Calculated properties

| Crystal | Case | Method | Remark | Log10 of the rate constant of the reaction from the adsorbed state in s⁻¹ (250 °C) |
|---|---|---|---|---|
| amorphous SiO2 dried to 1.4 free OH per nm², with strained Si atoms exposed | reaction O-H* + SnCl4 → O-SnCl3* + HCl, lateral cell area 1.45 nm², under 10 Pa of gas | transition-state theory on rev-vdW-DF2//r²SCAN+rVV10 | this method missed its lab check on sticking probabilities; one patch of a glass that a learned potential made; the slab has a lower form; with estimated vibrations | 4.2 |